At the r2SCAN+rVV10 level, a bismuth substitutional on tin in Na$_{3}$Sn$_{2}$F$_{6}$Cl (space group R$\bar{3}$c, rhombohedral) (1 in 4) (remark: doubtful: the k-mesh, or the interpolation on it, may be too coarse) shows a net magnetic moment of the simulation cell (spin only) of 0.500 Bohr magnetons and a largest local magnetic moment (spin contribution) of 0.057 Bohr magnetons.

According to MS-PBEl, Rb substituting for K (6-fold site) in K3ReH6 (space group Fm-3m) (1 in 12) has a net magnetic moment of the simulation cell (spin only) of 8 Bohr magnetons and a largest local magnetic moment (spin contribution) of 1.823 Bohr magnetons.

At the PBEsol level, a neutral Zn vacancy in LiZn2GaO4 (space group I-42m) (32-atom cell) shows a net magnetic moment of the simulation cell (spin only) of 1.931 Bohr magnetons and a largest local magnetic moment (spin contribution) of 0.356 Bohr magnetons.

According to PBEsol, an antimony substitutional on cadmium (site 1 of 2) in Cd$_{2}$Zn$_{5}$S$_{7}$ (space group Cm, monoclinic) (1 in 4) has a net magnetic moment of the simulation cell (spin only) of 1 Bohr magnetons and a largest local magnetic moment (spin contribution) of 0.294 Bohr magnetons.

According to LDA, P substituting for Se in Rb2Cd2OSe2 (space group C2/m) (1 in 8) has a net magnetic moment of the simulation cell (spin only) of 1 Bohr magnetons and a largest local magnetic moment (spin contribution) of 0.586 Bohr magnetons.

According to PBEsol+D3, a neutral Cs vacancy in CsZn2BO3Cl2 (space group R32) (36-atom cell) (remark: doubtful: the moment doesn't fit the electron count, so bands are partly filled on this k-mesh) has a net magnetic moment of the simulation cell (spin only) of 0.562 Bohr magnetons and a largest local magnetic moment (spin contribution) of 0.045 Bohr magnetons.

At the DD-r2SCANH level, Ga substituting for Cd (site 2 of 2) in MgCd2Zn3Se6 (space group Cm) (1 in 6) (remark: doubtful) shows a net magnetic moment of the simulation cell (spin only) of 1 Bohr magnetons.

According to SCAN+rVV10, a neutral bismuth antisite on the calcium site (site 2 of 2) in Ca$_{8}$AuBi$_{5}$ (space group I$\bar{4}$, tetragonal) (28-atom cell) has a net magnetic moment of the simulation cell (spin only) of 0.999 Bohr magnetons and a largest local magnetic moment (spin contribution) of 0.092 Bohr magnetons.

According to PBEsol, a gallium substitutional on silicon in SiC$_{2}$N$_{4}$ (space group Pn$\bar{3}$m, cubic) (1 in 8) has a net magnetic moment of the simulation cell (spin only) of 0.962 Bohr magnetons and a largest local magnetic moment (spin contribution) of 0.033 Bohr magnetons.

At the SCAN+rVV10 level, a neutral thallium vacancy (site 3 of 3) in Tl$_{3}$TiOF$_{5}$ (space group P1, triclinic) (30-atom cell) shows a net magnetic moment of the simulation cell (spin only) of 1 Bohr magnetons and a largest local magnetic moment (spin contribution) of 0.346 Bohr magnetons.

At the LDA level, Sb substituting for Sn in Na2ZnSn2S6 (space group Fdd2) (1 in 8) (remark: doubtful) shows a net magnetic moment of the simulation cell (spin only) of 0.205 Bohr magnetons and a largest local magnetic moment (spin contribution) of 0.042 Bohr magnetons.

At the vdW-DF-cx level, Cl substituting for O (next to 1 Ge and 1 Si) in GeSiN2O (space group Pc) (1 in 8) shows a net magnetic moment of the simulation cell (spin only) of 1 Bohr magnetons and a largest local magnetic moment (spin contribution) of 0.418 Bohr magnetons.

At the r2SCAN+rVV10 level, a cadmium substitutional on tantalum in B-Ta$_{2}$O$_{5}$ (1 in 8) shows a net magnetic moment of the simulation cell (spin only) of 3 Bohr magnetons and a largest local magnetic moment (spin contribution) of 1.135 Bohr magnetons.

According to optPBE-vdW, a vanadium substitutional on sulfur in GaS (space group R$\bar{3}$m, rhombohedral) (7.14% V) (remark: doubtful: the moment doesn't fit the electron count, so bands are partly filled on this k-mesh) has a net magnetic moment of the simulation cell (spin only) of 3.228 Bohr magnetons and a largest local magnetic moment (spin contribution) of 2.544 Bohr magnetons.

According to HSE06, a neutral O vacancy (next to 1 Cu and 3 Ga) in CuGa5O8 (space group F-43m) (28-atom cell) has a net magnetic moment of the simulation cell (spin only) of 0.000 Bohr magnetons and a largest local magnetic moment (spin contribution) of 0.000 Bohr magnetons.

At the vdW-DF-C09 level, an indium substitutional on strontium (4-fold site) in SrHfO$_{3}$ (space group Cmcm, orthorhombic) (1 in 8) shows a net magnetic moment of the simulation cell (spin only) of 1 Bohr magnetons and a largest local magnetic moment (spin contribution) of 0.421 Bohr magnetons.